We ran r2SCAN meta-GGA on the BiMg$_2$N (11$\bar{2}$0) surface (space group R$\bar{3}$m, #166) (6.6 Å film) and found that its surface energy is 1.18 J/m2.

We ran OFR2 on Bi$_{\mathrm{Se}}$ (site 3 of 4) in TiHf$_3$Se$_4$Te$_4$ (space group P3m1, #156) (1 in 12) (remark: doubtful: it includes the strain energy of another functional's geometry) and found that its substitution energy is 2.78 eV.

When ZnPdZrMg (space group F$\bar{4}$3m, #216) is calculated with DFT (PBEsol), the density of states within about 0.4 eV of the Fermi level is 0.498 states/eV per atom.

We ran SevenNet-l3i5 (machine-learned potential) on PbCa$_4$GeO$_8$ (space group Cmmm, #65) and found that its highest zone-centre vibration of the computed cell is 757.1 cm⁻¹.

When TiZr$_2$HfN$_4$ (space group P3m1, #156) is calculated with r²SCAN+SOC, the density of states within about 0.2 eV of the Fermi level is 0.285 states/eV per atom.

We ran HSE06 hybrid DFT on Mn substituting for Cr in Cr2Hf2C3 (space group P-1) (1 in 10) and found that its density of states within about 0.4 eV of the Fermi level is 0.277 states/eV per atom, its spin polarisation near the Fermi level is 11.49 %, its net spin moment of the cell is 17.46 μB and its largest spin moment on one atom is 3.245 μB.

We ran r2SCAN meta-GGA on Pt$_{\mathrm{Ir}}^{×}$ in Al$_5$PtCo$_2$Ir$_2$ (space group C2/m, #12) (30-atom cell) and found that its mean outward shift of the defect site's first shell of neighbours is 0.015 Å and its largest shift of a host atom is 0.046 Å.

We ran HSE06 hybrid DFT on the ordered LaTe$_{0.75}$S$_{0.25}$ (11$\bar{2}$0) surface (space group R$\bar{3}$m, #166) (6.5 Å film) (remark: doubtful) and found that its work function is 2.58 eV.

When Hg$_5$ZnCd$_2$S$_2$Te$_6$ (space group Cm, #8) is calculated with Stillinger-Weber (force field), the volume is 30.6 Å³/atom.

We ran HSE06 hybrid DFT on a (11-20) film of La4N2O (about 9 Å thick (on the ordered crystal's own axes), with Gd for the outermost La) and found that its magnetic moment is 1.69 μB/atom.

When the SnPd$_3$ (1 0 0) surface (space group I4/mmm, #139) (6.1 Å film) is calculated with SOGGA, the density of states within about 0.2 eV of the Fermi level is 0.444 states/eV per atom.

We ran mBEEF on InPtMg (space group I4mm, #107) and found that its calculated band gap is 0.00 eV.